First-principles data

| formula | theory | remark | result |
|---|---|---|---|
| single Ti atom adsorbed on W(211) | transition-state theory on r²SCAN+rVV10 with PBEsol's prefactor | this method missed its lab check on barriers; the program warned about an electronic state; the slab's magnetism may be an artefact | adatom hop rate per path along the second-easiest diffusion direction at 25 °C 2.5e-26 s⁻¹; adatom hop rate per path along the second-easiest diffusion direction at 100 °C 1.3e-18 s⁻¹; adatom hop rate per path along the second-easiest diffusion direction at 250 °C 8.6e-10 s⁻¹; adatom hop rate per path along the second-easiest diffusion direction at 400 °C 6.6e-05 s⁻¹ |
| lone Mn adatom on 3% biaxially compressed Cu(110) | transition-state theory on PBEsol with r²SCAN+rVV10's prefactor | not checked against measurements | adatom hop rate per path along the second-easiest diffusion direction at 25 °C 2.6e-08 s⁻¹; adatom hop rate per path along the second-easiest diffusion direction at 100 °C 0.00030 s⁻¹; adatom hop rate per path along the second-easiest diffusion direction at 250 °C 13 s⁻¹; adatom hop rate per path along the second-easiest diffusion direction at 400 °C 4600 s⁻¹ |
| single Pb atom adsorbed on Ru(10-10) | transition-state theory on RPBE with PBEsol's prefactor | the same calculation in r2SCAN+rVV10 missed its lab check on barriers; the program warned about an electronic state; the slab's magnetism may be an artefact | adatom hop rate per path along the second-easiest diffusion direction at 25 °C 0.0079 s⁻¹; adatom hop rate per path along the second-easiest diffusion direction at 100 °C 5.7 s⁻¹; adatom hop rate per path along the second-easiest diffusion direction at 250 °C 10000 s⁻¹; adatom hop rate per path along the second-easiest diffusion direction at 400 °C 650000 s⁻¹ |
| single Cl atom adsorbed on clean NiAl(110) | transition-state theory on r²SCAN+rVV10 | this method missed its lab check on barriers | adatom hop rate per path along the second-easiest diffusion direction at 25 °C 2.6e+10 s⁻¹; adatom hop rate per path along the second-easiest diffusion direction at 100 °C 7e+10 s⁻¹ |
| single Re atom adsorbed on clean GaN(10-10) | transition-state theory on PBEsol with r²SCAN+rVV10's prefactor | the same calculation in r2SCAN+rVV10 missed its lab check on barriers; the adatom is metastable, as it's lower once it enters or rearranges the surface; assumes that the spin changes freely along the path | adatom hop rate per path along the second-easiest diffusion direction at 25 °C 5.8e-34 s⁻¹; adatom hop rate per path along the second-easiest diffusion direction at 100 °C 1.6e-24 s⁻¹; adatom hop rate per path along the second-easiest diffusion direction at 250 °C 8.9e-14 s⁻¹; adatom hop rate per path along the second-easiest diffusion direction at 400 °C 8.1e-08 s⁻¹ |
| adsorbed Cl monomer on the p(2×2) buckled-dimer phase of clean Si(100) | transition-state theory on rev-vdW-DF2 with r²SCAN+rVV10's prefactor | the same calculation in r2SCAN+rVV10 missed its lab check on barriers; the search for paths was incomplete | adatom hop rate per path along the second-easiest diffusion direction at 25 °C 1.4e-08 s⁻¹; adatom hop rate per path along the second-easiest diffusion direction at 100 °C 0.00019 s⁻¹; adatom hop rate per path along the second-easiest diffusion direction at 250 °C 9.4 s⁻¹; adatom hop rate per path along the second-easiest diffusion direction at 400 °C 3800 s⁻¹ |
| a single S adatom on bare InP(110) | transition-state theory on r²SCAN+rVV10 | this method missed its lab check on barriers; probably depends on the cell's size | adatom hop rate per path along the second-easiest diffusion direction at 25 °C 0.00030 s⁻¹; adatom hop rate per path along the second-easiest diffusion direction at 100 °C 0.52 s⁻¹; adatom hop rate per path along the second-easiest diffusion direction at 250 °C 2600 s⁻¹; adatom hop rate per path along the second-easiest diffusion direction at 400 °C 290000 s⁻¹ |
| a single Pt adatom on Ir(110) | transition-state theory on RPBE with PBEsol's prefactor | the same calculation in r2SCAN+rVV10 missed its lab check on barriers | adatom hop rate per path along the second-easiest diffusion direction at 25 °C 8.8e-08 s⁻¹; adatom hop rate per path along the second-easiest diffusion direction at 100 °C 0.00065 s⁻¹; adatom hop rate per path along the second-easiest diffusion direction at 250 °C 17 s⁻¹; adatom hop rate per path along the second-easiest diffusion direction at 400 °C 4700 s⁻¹ |
| a single Au adatom on bare GaAs(110) | transition-state theory on r²SCAN+rVV10 | this method missed its lab check on barriers | adatom hop rate per path along the second-easiest diffusion direction at 25 °C 1.3e-05 s⁻¹; adatom hop rate per path along the second-easiest diffusion direction at 100 °C 0.035 s⁻¹; adatom hop rate per path along the second-easiest diffusion direction at 250 °C 280 s⁻¹; adatom hop rate per path along the second-easiest diffusion direction at 400 °C 41000 s⁻¹ |